| compound | space group | case | functional | result | observed |
|---|---|---|---|---|---|
| cubic TaN | - | - | DFT-PBE | density of states within about 0.2 eV of the Fermi energy 0.425 states/eV per atom; isotropic shear modulus μ (Hill approximation) 118.4 GPa; Young's modulus (Voigt–Reuss–Hill average) 317.6 GPa; elastic tensor component C$_{11}$ 720.3 GPa; elastic tensor component C$_{12}$ 139.6 GPa; elastic tensor component C$_{44}$ 58.27 GPa | TaN (hcp): Young's modulus 575.6 GPa |
| CdMg2ZnO4 | Pm | +3.38% shear strain between [010] and [001] | DFT-PBEsol | directionally averaged hole effective mass (harmonic mean) 1.013 m_e; elastic strain energy 1.535 meV per atom; σ$_{shear}$ 1.131 GPa | - |
| CaGe2 | Cmmm | - | MACE-MPA-0 (machine-learned potential) | mean atomic volume 24.0 Å3/atom | - |
| LiAsF$_6$ | R$\bar{3}$ | shear strain of +3.38% between the [11$\bar{2}$0] and [1$\bar{1}$00] directions | PBEsol+D3(BJ) | elastic strain energy 0.961 meV per atom; σ$_{shear}$ 0.795 GPa | - |